A Ga atom (with a share of the trapped electrons; neighbours O at 1.89, 1.90 and 1.99 Å; nearest metal Zn at 2.58 Å; 1.32 Å from the defect) at an O vacancy (charge 0; the missing O was bonded to 2 Ga and 1 Zn; nearest metals Ga at 1.3 Å, Zn at 1.9 Å, Ga at 2.5 Å, Ga at 3.1 Å and Zn at 3.4 Å) in InGaZnO<sub>4</sub> (amorphous) was studied in r2SCAN (remark: not checked against measurements; a learned potential made the glass; with the core hole its sign may differ), where its initial-state chemical shift of the Ga 1s binding energy from its mean in the defect-free film equals -0.26 eV and its defect-induced initial-state shift in the Ga 1s binding energy of the same atom equals -0.15 eV.